DFT results

With PBE0-D3(BJ)//ωB97X-D3(BJ), we obtain for gaseous PH2(SH) (name: (sulfanyl)phosphine) (remark: not checked against measurements) a vertical ionisation energy (VIE) of 9.80 eV, an adiabatic IE of 8.93 eV, an EA_ad of 0.11 eV and an anion vertical electron detachment energy (VEDE) of 1.54 eV.